DFT results

Rh(CH₂CHCH₂)(CO)₂ + H₂S → RhH(CH₂CHCH₂)(SH)(CO)₂ (gas phase, oxidative addition) by ωB97X-D3(BJ) -> Hirshfeld charge on the Rh in the first reactant 0.16 e, S-H distance (reacting bond in the second reactant) 1.34 Å, S-H Mayer bond order (reacting bond in the second reactant) 0.99, Hirshfeld charge on the S in the second reactant -0.13 e
RhCl(CO) + Cl₂ → RhCl₃(CO) (gas phase, oxidative addition) by ωB97X-D3(BJ) -> Hirshfeld charge on the Rh in the first reactant 0.40 e, Cl-Cl distance (reacting bond in the second reactant) 1.98 Å, Cl-Cl Mayer bond order (reacting bond in the second reactant) 1.10, Hirshfeld charge on the Cl at the reaction site in the second reactant 0 e